Cu2Ta3 [I4/mmm], substitutional W impurity at the Ta site (14-fold site), doped with 16.7% tungsten | HSE06 | density of states N(E) averaged over approximately EF ± 0.4 eV 0.396 states/eV per atom